Calculated properties

At the ωB97M-V/SMD//B3LYP-D4 level, the SiF₃-NHSiF₃ + H2O reaction in aqueous solution (Si–N cleavage, silicon nitride cluster model) (3 further explicit waters, in pure water, associative path) (remark: this method missed its lab check) shows a third-intermediate (adduct) electronic energy relative to the reactants at infinite separation of -61.7 kJ mol⁻¹, an electronic energy of the fourth saddle point (Si–N dissociation step) relative to the separated-reactant asymptote of -53.6 kJ mol⁻¹ and an E_elec(PC) rel. to isolated reactants of -84.8 kJ mol⁻¹.